First-principles data

| formula | space group | case | theory | result |
|---|---|---|---|---|
| VTe2 | P-6m2 | - | rVV10 | a 3.672 angstrom; c-axis length 27.10 angstrom |
| Sr2AlNbO6 | Fm-3m | Ta atom occupying a Nb lattice site (TaNb), substitution level 1/4 | GGA-PBEsol | a 7.766 angstrom; average of the 6 shortest interatomic distances from the doping site 1.977 angstrom; relative change in volume per atom 0.040 % |
| β-RbSiH3 | - | - | r2SCAN meta-GGA | a 4.946 angstrom; b-axis lattice constant 5.513 angstrom; c-axis length 7.107 angstrom |
| Ba2TiS3Se | Immm | Te atom occupying a Se lattice site (TeSe), substitution level 1/5 | r2SCAN meta-GGA | a 4.760 angstrom; b-axis lattice constant 5.038 angstrom; c-axis length 15.82 angstrom; average of the 2 shortest interatomic distances from the doping site 2.684 angstrom; relative change in volume per atom 1.652 % |
| SrZn2In | R3m | - | r2SCAN meta-GGA | a 4.409 angstrom; c-axis length 17.89 angstrom; density 5.513 g/cm³; ⟨d_NN⟩ 2.846 angstrom; minimum interatomic distance 2.545 angstrom |
| BeHgGeSe4 | I-4 | B atom occupying a Ge lattice site (BGe), substitution level 1/5 | r2SCAN meta-GGA | a 5.672 angstrom; c-axis length 10.27 angstrom; average of the 4 shortest interatomic distances from the doping site 2.084 angstrom; relative change in volume per atom -2.904 % |
| HgGaAlTe4 | I-4 | In atom occupying a Hg lattice site (InHg), substitution level 1/5 | r2SCAN meta-GGA | a 6.265 angstrom; c-axis length 11.87 angstrom; average of the 4 shortest interatomic distances from the doping site 2.932 angstrom; relative change in volume per atom 1.147 % |
| FePd6Au5 | Cmmm | - | GGA-PBEsol | a 3.995 angstrom; b-axis lattice constant 11.95 angstrom; c-axis length 7.724 angstrom; density 15.13 g/cm³; ⟨d_NN⟩ 2.730 angstrom; minimum interatomic distance 2.697 angstrom |